[PET-OMat-S+D3(BJ) (machine-learned potential)] C2I4O2Pt2 (C2/c, No. 15), at 2 GPa: volume = 24.3 Å³ per atom
[r2SCAN meta-GGA] ZnSnO3 (R-3c): volume = 11.5 Å³ per atom